Simulation summary

Rh3Li2 in R-3m by MACE-MPA-0 (machine-learned potential) -> c44 1.09 GPa, Hill-averaged Poisson ratio 0.389
LaLuO3 in R-3c by MACE-MPA-0 (machine-learned potential) -> mean atomic volume 14.8 A^3/atom
RbCdSbCl6 in P312, +2.4% biaxial strain in the (0001) plane, other dimensions held by MACE-MPA-0 (machine-learned potential) -> strain energy Es 4.928 meV per atom, half-trace of the in-plane stress tensor (compression negative) 0.896 GPa
In2 N5 Sc3 in Immm by GGA-PBEsol (remark: without LO-TO splitting) -> top zone-centre optical mode 597 cm⁻¹
CaLaAg in I4mm, on the lattice of CaLaZn by HSE06 hybrid DFT -> density of states within about 0.2 eV of the Fermi energy 0.920 states/eV per atom, mean magnitude of the group velocity on the Fermi surface 4.016 10⁵ m/s
Al1 Ir1 Rh1 Zn1 in P-43m by GGA-PBEsol -> density of states within about 0.4 eV of the Fermi energy 0.314 states/eV per atom, relative energy E_rel (reference: F-43m ordering) -4.614 meV per atom
Co1 Y3 Zn2 in P4/mmm, at p = 3 GPa by AM05 -> net magnetization 0.05 μB per atom
Ba3 Hf1 P6 Zr2 in C2/m by GGA-PBEsol -> density of states within about 0.4 eV of the Fermi energy 0.233 states/eV per atom, Voigt–Reuss–Hill shear modulus 44.77 GPa, VRH-averaged elastic modulus E 112.5 GPa, Hill-averaged Poisson ratio 0.257, polycrystalline P-wave velocity 4.946 km s⁻¹, transverse sound velocity vt of the polycrystalline aggregate 2.830 km s⁻¹